Compound  Symmetry  System  Theory  Result  observed
CdZnO2  Cmmm  on the lattice of MgZnO2  r²SCAN  calculated band gap 0.39 eV  -
MnTe  P6_3/mmc, #194  P = 3 GPa  GGA-PBE  density ρ 6.986 g/cc; ⟨dNN⟩ 2.805 Å; minimum distance from Mn to any other atom 2.805 Å  MnTe (hexagonal, P63/mmc) at ambient pressure: density 6 g/cm³ (298 K)